Calculated properties

With DFT (r2SCAN), we obtain for Be₃Te₅Zn₂ (space group #5) a theoretical density of 5.32 g/cm^3, an E_hull (compound itself excluded from the hull) of 9 meV/atom and a cohesive energy of 3.07 eV/atom. With r2SCAN+rVV10, we obtain for H₂Se₄Zn₃ (space group #43) a theoretical density of 4.43 g/cm^3, an E_hull (compound itself excluded from the hull) of 18 meV/atom and a cohesive energy of 2.82 eV/atom. Calculations on N₅V₄ (space group #87) with DFT (r2SCAN) yield a theoretical density of 5.61 g/cm^3, an E_hull (compound itself excluded from the hull) of 87 meV/atom, a cohesive energy of 5.86 eV/atom and a DOS at the Fermi level of 0.42 per eV per atom. With DFT (r2SCAN), we obtain for Pd₄Sc₃Zr₄ (space group #139) a theoretical density of 7.11 g/cm^3, an E_hull (compound itself excluded from the hull) of 42 meV/atom, a cohesive energy of 5.25 eV/atom and a DOS at the Fermi level of 0.68 per eV per atom. Calculations on AsBrSr₄Te₂ (space group #139) with r2SCAN+rVV10 yield a theoretical density of 4.53 g/cm^3, an E_hull (compound itself excluded from the hull) of 19 meV/atom and a cohesive energy of 4.09 eV/atom. Calculations on Al₄Rh₂V (space group #139) with DFT (r2SCAN) yield a theoretical density of 6.17 g/cm^3, an E_hull (compound itself excluded from the hull) of 77 meV/atom, a cohesive energy of 5.00 eV/atom and a DOS at the Fermi level of 0.47 per eV per atom. With DFT (r2SCAN), we obtain for Ga₄In₂Ni₂Pt (space group #164) a theoretical density of 8.86 g/cm^3, an E_hull (compound itself excluded from the hull) of 58 meV/atom, a cohesive energy of 3.85 eV/atom and a DOS at the Fermi level of 0.30 per eV per atom. With DFT (r2SCAN), we obtain for Ba₂Fe₃LaO₈ (space group #123) a theoretical density of 6.28 g/cm^3, an E_hull (compound itself excluded from the hull) of 1 meV/atom and a cohesive energy of 5.71 eV/atom.